DFT results

Q: What does transition-state theory on r2SCAN+rVV10 give for bis(ethylcyclopentadienyl)ruthenium adsorbed on a full inhibitor layer of thiophene (bound by thiophene → C4H4S*; 2.5 per nm²) on bare (0001) face of ruthenium (1.57 nm² supercell, gas pressure 10 Pa) (remark: not checked against measurements; with estimated vibrations)?
A: The log10(equilibrium coverage) of the molecularly adsorbed species at 250 °C, as a fraction of sites and with reactions neglected is -5.3.

Q: What does RPBE on rescaled r2SCAN geometries give for a suspended (110)-oriented film, 1.05 nm in thickness, of RhAl (Pm-3m) (thickness: 5 atomic layers, top-side adsorbate: ordered N at 8 atoms/nm², temperature: 300 K, transport direction: [1-10]) (remark: not checked against measurements; functionals differ widely on its moments)?
A: The ballistic conductance per unit width for a Fermi level shift of -0.2 eV is 6.84 G₀/nm, the ballistic conductance per unit width for a Fermi level shift of -0.1 eV is 6.39 G₀/nm, the ballistic conductance per unit width for a Fermi level shift of +0.1 eV is 4.80 G₀/nm and the ballistic conductance per unit width for a Fermi level shift of +0.2 eV is 4.02 G₀/nm.

Q: What does optB88-vdW//rev-vdW-DF2 give for the reaction Ta(CH3C(CH2)(CH3)N)(N(CH3)2)3* → Ta(N(CH3)2)3* + CH3C(CH2)(CH3)N* on Si-terminated TaSi2(10-12) (remark: this method puts whole depositions too far uphill)?
A: The surface reaction energy ΔE, each adsorbate in its own cell is -1.33 eV.

Q: What does harmonic transition-state theory on rev-vdW-DF2 give for the reaction CH3OH* + O* → CH3O* + OH* on Mo(110) (remark: this method missed its lab check on barriers)?
A: The log10(k_rev/s⁻¹) at 300 °C, per site at unit coverages is 8.3.

Q: What does B3LYP-D4/C-PCM give for the 2nd TS for Si-O cleavage with OH⁻(aq) as the etching species and the Si(OH)2F-OSiH3 cluster standing in for SiO2 (1 further explicit water, etchant at 1 mol/L, associative path; at this point: Si-O breaks)?
A: The Si–O distance to the leaving group is 2.431 Å and the imaginary-mode frequency ν_i (magnitude) is 101 cm^-1.

Q: What does ωB97M-V give for the gas-phase reaction Ta(NEt)Et3 → Ta(NEt)HEt2 + C2H4?
A: The magnitude of the imaginary frequency at the transition state is 122 cm^-1, the d(C-H) of the breaking bond in the transition state is 1.920 Å, the d(Ta-C) of the breaking bond in the transition state is 2.494 Å and the d(Ta-H) of the forming bond in the transition state is 1.812 Å.

Task: estimate the transition-state theory on HSE06-D3(BJ)//r2SCAN+rVV10 result for (benzene)(1,3-cyclohexadiene)ruthenium adsorbed on a full inhibitor layer of acetic acid (bound by AcOH + OH* → C2H3O2* + H2O; 0.7 per nm²) on methyl-functionalized amorphous SiO2 (model of SiOCH) with 2.8 Si-CH3/nm² and 1.4 OH/nm² (1.45 nm² supercell, gas pressure 10 Pa) (remark: not checked against measurements; one patch of a glass that a learned potential made; the slab may have a lower form; with estimated vibrations).
Answer: log10(equilibrium coverage) of the molecularly adsorbed species at 250 °C, as a fraction of sites and with reactions neglected -8.1

Q: What does CCSD(T)//PBE0-D3(BJ) give for the gas-phase reaction Ti(SMe)4 → Ti(SMe)3 + SMe (remark: not checked against measurements)?
A: The bond dissociation energy at 298 K (as an enthalpy) is 299.5 kJ mol⁻¹.

Q: What does rev-vdW-DF2 with HSE06 band edges give for a substitutional gadolinium dopant in c-Si (μ_i = μ_i(pure element) for every species) (remark: not converged with the cell's size; the guest's 4f shell is frozen; not checked against measurements)?
A: The formation energy with the Fermi level at midgap is 2.32 eV and the lowest-formation-energy charge state at midgap is 0.00 e.

Q: What does LDA give for wurtzite AlN with Zn on 16.7% of the cation sites and Si on 16.7% of the cation sites ((0001) film at -3% biaxial strain, one quasi-random Al32Zn8Si8N48 cell) (remark: the same calculation in r2SCAN+rVV10 missed its lab check)?
A: The electronic dielectric constant in the basal plane is 4.71 and the optical dielectric constant along the c-axis is 5.04.

Task: estimate the DD-RSH-CAM result for a gallium substitutional on hafnium in ordered Hf0.5Zr0.5O2 (P2_1) (ordered alloy) (remark: this method missed its lab check).
Answer: (+1/−1) level relative to the valence band maximum 1.95 eV and (+1/−1) level's depth below the conduction band minimum 4.79 eV

Q: What does harmonic transition-state theory on RPBE//rev-vdW-DF2 give for CHOH(ads) → CH(ads) + OH(ads) on CoSi2(111) with Si termination?
A: The log₁₀ of the forward rate constant k_f (s⁻¹) at 200 °C is 6.9, the log₁₀ of the forward rate constant k_f (s⁻¹) at 300 °C is 7.9, the log₁₀ of the forward rate constant k_f (s⁻¹) at 400 °C is 8.6 and the log10(k_rev/s⁻¹) at 300 °C, per site at unit coverages is 5.1.

Task: estimate the RPBE result for LiIrGa2 (Fm-3m) (remark: not checked against measurements).
Answer: areal ballistic conductance for transport normal to the (001) plane 0.920 ×10¹⁵ S/m², areal ballistic conductance for transport normal to the (110) plane 0.888 ×10¹⁵ S/m², areal ballistic conductance for transport normal to the (111) plane 0.895 ×10¹⁵ S/m² and orientation-averaged ballistic conductance per unit area 0.903 ×10¹⁵ S/m²

Task: estimate the PW6B95-D3(BJ)//ωB97X-D3(BJ) result for the metathesis reaction GeCl4 + Si2H6 → GeHCl3 + SiH3SiH2Cl in the gas phase (remark: not checked against measurements).
Answer: ΔH‡(298 K) relative to separated reactants on the singlet surface 158.9 kJ mol⁻¹

Task: estimate the RPBE on rescaled r2SCAN geometries result for a suspended (110)-oriented film, 0.34 nm in thickness, of PtAl (P2_13) (6 atomic layers, Al termination on both faces, as-cut d_12 = 0.65 Å to the mixed Al/Pt subsurface layer).
Answer: density of states at the Fermi level 0.506 states/(eV atom)

Task: estimate the HSE06 on r2SCAN geometries result for an O atom (bonded to 1 In, 1 Ga and 1 Zn at 1.82 to 2.16 Å) in InGaZnO4 in a low-density amorphous state at 5.53 g/cm³ (defect-free, melt-quenched sample 7) (remark: such values missed their lab check; a learned potential made the glass).
Answer: ¹⁷O quadrupolar coupling constant C_Q 5.59 MHz

Q: What does r2SCAN+rVV10 give for Pca2₁ Hf0.5Zr0.5O2 with 6.25% Ge on the cation sites (-1% biaxially strained (001) film, disorder represented by a single Hf15Zr15Ge2O64 SQS, concerted polarization flip, polar and spacer layers exchanging roles)?
A: The mean anion displacement relative to the cations is 0.504 Å and the path-averaged Z* per anion is -1.97 e.

Task: estimate the scalar-relativistic LDA result for an isolated neutral Nb–Pd atom pair (energies in the center-of-mass system, collision at zero impact parameter, lowest state found) (remark: not checked against measurements).
Answer: turning-point distance for a collision energy of 1000 eV 0.683 Å and turning-point distance for a collision energy of 3000 eV 0.4836 Å

Q: What does r2SCAN+rVV10 give for MoCl5 adsorbed on a full inhibitor layer of butanoic acid (bound by nPrCOOH + NH2* → C4H7O2* + NH3; 4.3 per nm²), less one molecule per cell, on a-Si3N4 surface bearing 4.3 NH2 groups and 4.3 NH groups per nm² (1.16 nm² periodic slab model) (remark: not checked against measurements; one patch of a glass that a learned potential made; the slab has a lower form)?
A: The non-dissociative adsorption energy (negative if bound) is -1.01 eV.

Q: What does PBE0-D3(BJ)//ωB97X-D3(BJ) give for gaseous PdI2 (name: palladium diiodide) (remark: not checked against measurements)?
A: The VIE is 8.68 eV, the adiabatic ionization potential with rearrangement of the cation is 8.50 eV and the adiabatic electron affinity EA_ad is 3.85 eV.

Q: What does HSE06 on r2SCAN geometries give for a Ga atom (bonded to 4 O; 3.93 Å from the defect) at an O vacancy (charge +2; the missing O was bonded to 2 In and 1 Ga; nearest metals In at 2.2 Å, In at 2.2 Å, Ga at 2.3 Å, Ga at 3.5 Å and Ga at 3.5 Å) in non-crystalline In-Ga oxide of metal composition In:Ga = 1:1 (remark: such values missed their lab check; a learned potential made the glass; the sign means little, as η is near 1)?
A: The NQCC C_Q for Ga-71 is 6.4 MHz.

Q: What does LAK ΔSCF on r2SCAN geometries give for an O atom (neighbours Ga at 1.86 Å (which has 4 O), Zn at 1.94 Å (4 O), In at 2.14 Å (5 O)) in amorphous oxide with a metal composition of In:Ga:Zn = 1:3:2 (defect-free, melt-quenched sample 5) (remark: not checked against measurements; a learned potential made the glass)?
A: The O 1s core-level binding energy shift relative to the O average in the defect-free film is -0.27 eV.

Task: estimate the harmonic transition-state theory on optB88-vdW//rev-vdW-DF2 result for the reaction Ti(HCl)(NH2)Cl3* → Ti(NH2)Cl3* + HCl* on N/Ti-terminated TiN(100) (remark: the same calculation in rev-vdW-DF2 missed its lab check on barriers; freeing the products takes more than this barrier; only an estimate, as no saddle converged; a reactant or product has no intact minimum).
Answer: log₁₀ of the forward rate constant k_f (s⁻¹) at 200 °C 11.2, log₁₀ of the forward rate constant k_f (s⁻¹) at 300 °C 11.3 and log₁₀ of the forward rate constant k_f (s⁻¹) at 400 °C 11.4

Task: estimate the r2SCAN+rVV10 result for a neutral P atom on Ge's site in Cl-covered Ge(001)-2×1 (1.28 nm² cell).
Answer: avg. P-host bond length (top atomic layer) 2.42 Å, average phosphorus–host bond length (phosphorus in the second atomic layer) 2.42 Å, mean length of the P atom's bonds to the host (in the third atomic layer (between the dimer rows)) 2.44 Å, mean length of the P atom's bonds to the host (in the third atomic layer (under a dimer row)) 2.40 Å, mean length of the P atom's bonds to the host (in the fourth atomic layer (between the dimer rows)) 2.44 Å and mean length of the P atom's bonds to the host (in the fourth atomic layer (under a dimer row)) 2.40 Å